With DFT (PBEsol), we obtain for VPO5 [C2/m] a calculated band gap of 1.72 eV.

Calculations on Mg2HfZrSi2 [P-3m1, no. 164] with DFT (PBEsol) yield a density of states within about 0.2 eV of the Fermi energy of 0.659 states/eV per atom.

With revTPSS, we obtain for Ru2ZrN3 [I4/mmm, no. 139] a density of states within about 0.2 eV of the Fermi energy of 0.479 states/eV per atom, a DOS spin polarization near E_F of -27.67 % and a largest atomic spin magnetic moment of 0.582 μB.

Calculations on a 2D sheet of MnGa2S4 with PW91 yield a magnetization M of 0.63 μB per atom.